{"formula": "H₆Li₃NaRb₂", "sg": "C2, monoclinic", "xc": "r2SCAN+D3(BJ)", "hole mass (harmonic mean over directions) [m_e]": 0.636, "highest zone-centre vibration of the computed cell [cm⁻¹]": 1152}